Calculated properties

r2SCAN gives Sr$_{2}$HgMoO$_{6}$ (strontium mercury molybdenum oxide) (#14) a mass per unit volume of 6.63 g/cm3, an energy relative to competing phases of 115 meV atom⁻¹ and an atomisation energy per atom of 4.96 eV/atom.
r2SCAN+rVV10 gives BiTaS2 (P-6m2) a mass per unit volume of 8.77 g/cm3, an energy relative to competing phases of 27 meV atom⁻¹, an atomisation energy per atom of 5.18 eV/atom and a density of states at the Fermi level of 0.19 per eV per atom.
r2SCAN predicts that HoBi$_{2}$RhO$_{6}$ (holmium bismuth rhodium oxide) (#146) has a mass per unit volume of 9.24 g/cm3 and an energy relative to competing phases of 100 meV atom⁻¹.
r2SCAN predicts that Br$_{2}$Cs$_{3}$I$_{4}$La (#81) has a mass per unit volume of 4.21 g/cm3, an energy relative to competing phases of 9 meV atom⁻¹ and an atomisation energy per atom of 3.30 eV/atom.
r2SCAN+rVV10 gives MgTaC2O5 (C2/m) a mass per unit volume of 4.33 g/cm3, an energy relative to competing phases of 255 meV atom⁻¹ and an atomisation energy per atom of 6.51 eV/atom.
r2SCAN+rVV10 gives LaInTe$_{2}$ (lanthanum indium telluride) (#166) a mass per unit volume of 5.79 g/cm3, an energy relative to competing phases of 113 meV atom⁻¹ and an atomisation energy per atom of 4.19 eV/atom.
r2SCAN predicts that LiMgPd2 (P4/mmm) has a mass per unit volume of 7.09 g/cm3, an energy relative to competing phases of 6 meV atom⁻¹, an atomisation energy per atom of 3.46 eV/atom and a density of states at the Fermi level of 0.18 per eV per atom.
r2SCAN+D4 predicts that F$_{12}$Hg$_{3}$Sb$_{2}$ (#2) has a mass per unit volume of 5.93 g/cm3 and an energy relative to competing phases of 64 meV atom⁻¹.
r2SCAN gives intermetallic Li$_{15}$Cu$_{8}$Sn$_{6}$ (#147) a mass per unit volume of 4.76 g/cm3, an atomisation energy per atom of 2.83 eV/atom and a density of states at the Fermi level of 0.272 per eV per atom.
r2SCAN gives NaPdH$_{3}$ (sodium palladium hydride) (#221) a mass per unit volume of 4.80 g/cm3, an energy relative to competing phases of -49 meV atom⁻¹, an atomisation energy per atom of 2.74 eV/atom and a density of states at the Fermi level of 0.12 per eV per atom.
r2SCAN predicts that intermetallic BaPt$_{2}$ (#227) has a mass per unit volume of 13.74 g/cm3, an energy relative to competing phases of -44 meV atom⁻¹, an atomisation energy per atom of 5.33 eV/atom and a density of states at the Fermi level of 0.46 per eV per atom.
r2SCAN gives B$_{2}$H$_{8}$NaTl (#166) a mass per unit volume of 3.22 g/cm3, an energy relative to competing phases of 16 meV atom⁻¹ and an atomisation energy per atom of 3.07 eV/atom.